Calculated properties

| compound | space group | case | theory | remark | result |
|---|---|---|---|---|---|
| Pb(111) on BaO(001) (rock salt structure) | - | - | r2SCAN+rVV10 | - | separation between the metal and substrate slabs 3.20 Å |
| brookite-type TiO2(110)/Pt(001) interface | - | - | r2SCAN+rVV10 | this method failed a lab check: a work of adhesion's change between two substrates | reversible work per unit area to separate the interface into two free surfaces 1.07 J/m²; interfacial work of adhesion (bounded above by 2γ of the metal) 1.07 J/m²; equilibrium wetting angle θeq 125 degrees |
| P42/mnm ZnF2(110) on P-4m2 HgCdTe2(001) [zincblende (100)] | - | - | r2SCAN+rVV10 with HSE06 band edges | - | band offset VBM(ZnF2) − VBM(HgCdTe2) -5.11 eV; band offset CBM(ZnF2) − CBM(HgCdTe2) 0.607 eV |
| MgCl2 on BiOI | - | - | r2SCAN+rVV10 with HSE06 band edges | this method failed a lab check: barrier for holes | band offset VBM(BiOI) − VBM(MgCl2) 2.43 eV |
| tetragonal Cu2HgGeS4(110)/cubic MgO(100) | - | - | r2SCAN+rVV10 with HSE06 band edges | - | band offset VBM(Cu2HgGeS4) − VBM(MgO) 1.09 eV; band offset CBM(Cu2HgGeS4) − CBM(MgO) -4.52 eV |
| hexagonal V2AlC(10-10) on a cubic CaTe(100) substrate | - | - | r2SCAN+rVV10 with HSE06 band edges | this method failed a lab check: a barrier's change between two metals on one substrate | Schottky barrier to the conduction band 0.915 eV; Schottky barrier to the valence band 1.11 eV |
| cubic CaF2(110)/orthorhombic Bi2GeO5(100) junction | - | - | r2SCAN+rVV10 | - | work per unit area to separate the interface into two free surfaces 0.620 J/m²; smallest cross-interface atomic separation 2.35 Å; interface dipole potential -1.88 eV |
| I41/amd Sn(110) on I4/mmm In(001), fit 4 | - | - | r2SCAN+rVV10 | - | work per unit area to separate the interface into two free surfaces 1.13 J/m²; smallest cross-interface atomic separation 3.01 Å; Φ(Sn) − Φ(In) 0.481 eV |
| P4mm BaTiO3(100) on Pm-3m BaSnO3(100) | - | - | r2SCAN+rVV10 | - | work per unit area to separate the interface into two free surfaces 2.83 J/m²; smallest cross-interface atomic separation 2.07 Å; interface dipole potential -2.55 eV |
| WSe2/MoS2 heterobilayer | - | - | HSE06 with r2SCAN's spin-orbit shift | - | calculated energy gap of MoS2 2.07 eV; calculated energy gap of WSe2 1.72 eV |
| SiGe(100)/Ru2Si interface | - | - | r2SCAN | - | interfacial energy per unit area (γ_int) 0.139 J/m² |
| cubic Nb3Sn(100) on a hexagonal BeO(10-10) substrate | - | - | r2SCAN+rVV10 with HSE06 band edges | this method failed a lab check: a barrier's change between two metals on one substrate | Schottky barrier to the conduction band 4.31 eV; Schottky barrier to the valence band 5.28 eV |
| hexagonal InN(11-20)/orthorhombic Sr2Nb2O7(010) junction | - | - | r2SCAN+rVV10 | - | work per unit area to separate the interface into two free surfaces 0.743 J/m²; smallest cross-interface atomic separation 2.25 Å; interface dipole potential 0.487 eV |
| cubic ScPdSb(110)/orthorhombic Na2S5(110) junction | - | - | r2SCAN+rVV10 | - | work per unit area to separate the interface into two free surfaces 1.55 J/m²; smallest cross-interface atomic separation 2.44 Å; interface dipole potential 0.678 eV |
| hexagonal C(0001)/rhombohedral Al2O3(0001) junction | - | - | r2SCAN+rVV10 | this method failed a lab check: work of separation | work per unit area to separate the interface into two free surfaces 0.504 J/m² |
| cubic LaP(100)/cubic CaO(100) | - | - | r2SCAN+rVV10 with HSE06 band edges | - | band offset VBM(LaP) − VBM(CaO) 2.39 eV; band offset CBM(LaP) − CBM(CaO) -2.85 eV |
| YFe4Si2 | Pnnm | (110) surface | r2SCAN | - | surface energy 1.87 J/m² |
| hexagonal K3Bi(10-11)/cubic MgO(100) junction | - | - | r2SCAN+rVV10 | - | work per unit area to separate the interface into two free surfaces 0.286 J/m²; smallest cross-interface atomic separation 2.79 Å; interface dipole potential -0.216 eV |
| P212121 Ag2GeO3(010) on R-3 CaMgC2O6(10-11) | - | - | r2SCAN+rVV10 with HSE06 band edges | - | band offset VBM(Ag2GeO3) − VBM(CaMgC2O6) 1.33 eV; band offset CBM(Ag2GeO3) − CBM(CaMgC2O6) -4.63 eV |
| bilayer Nb2PdS6 | - | - | r2SCAN+rVV10 | - | normal traction–separation stiffness 65.4 GPa/nm; tangential stiffness 25.8 GPa/nm; interlayer gap between outermost atomic planes 2.25 Å |
| Pm-3m YPt3(100) on Pm-3m BaSnO3(100) | - | - | r2SCAN+rVV10 | this method failed a lab check: work of separation | work per unit area to separate the interface into two free surfaces 3.21 J/m² |
| P-4m2 InGaSb2(100) [zincblende (110)] on I4/mmm Ba2PbO4(001) | - | - | r2SCAN+rVV10 with HSE06 band edges | - | band offset VBM(InGaSb2) − VBM(Ba2PbO4) 2.27 eV; band offset CBM(InGaSb2) − CBM(Ba2PbO4) -0.0241 eV |
| orthorhombic RuB2(100)/orthorhombic BaSi2O5(100) junction | - | - | r2SCAN+rVV10 | this method failed a lab check: work of separation | work per unit area to separate the interface into two free surfaces 0.329 J/m² |
| hexagonal WC(10-10)/tetragonal BaWO4(001) junction | - | - | r2SCAN+rVV10 | - | smallest cross-interface atomic separation 2.84 Å; interface dipole potential 0.362 eV |
| HfS2/PtS2 heterobilayer | - | - | HSE06 with r2SCAN's spin-orbit shift | - | calculated energy gap of PtS2 2.62 eV; calculated energy gap of HfS2 2.01 eV |
| orthorhombic Ga(111) on a cubic ZnTe(110) substrate | - | - | r2SCAN+rVV10 with HSE06 band edges | this method failed a lab check: a barrier's change between two metals on one substrate | Schottky barrier to the conduction band 1.31 eV; Schottky barrier to the valence band 0.723 eV |
| P4/mmm TaRu(101) on Cmcm TiSi2(010), fit 3 | - | - | r2SCAN+rVV10 | - | work per unit area to separate the interface into two free surfaces 4.45 J/m²; smallest cross-interface atomic separation 2.41 Å; Φ(TaRu) − Φ(TiSi2) -0.696 eV |
| cubic LiZnP(110)/tetragonal Pr2O2Te(101), coincidence cell 2 | - | - | r2SCAN+rVV10 with HSE06 band edges | 4f levels left out | band offset VBM(LiZnP) − VBM(Pr2O2Te) 0.738 eV; band offset CBM(LiZnP) − CBM(Pr2O2Te) 0.343 eV |
| cubic Mg3P2(100)/tetragonal Cu2CdGeSe4(001) junction | - | - | r2SCAN+rVV10 | - | work per unit area to separate the interface into two free surfaces 0.659 J/m²; smallest cross-interface atomic separation 2.23 Å; interface dipole potential -1.10 eV |
| hexagonal CdBr2(0001) [4H polytype]/hexagonal CdS(10-10) | - | - | r2SCAN+rVV10 with HSE06 band edges | - | band offset VBM(CdBr2) − VBM(CdS) -1.67 eV; band offset CBM(CdBr2) − CBM(CdS) 0.0233 eV |
| GaAsO4 | P6222, hexagonal | - | G0W0 with spin-orbit coupling | - | calculated bandgap energy 6.77 eV |
| cubic Ge(110)/cubic ThO2(110), coincidence cell 2 | - | - | r2SCAN+rVV10 with HSE06 band edges | - | band offset VBM(Ge) − VBM(ThO2) 4.27 eV; band offset CBM(Ge) − CBM(ThO2) -1.09 eV |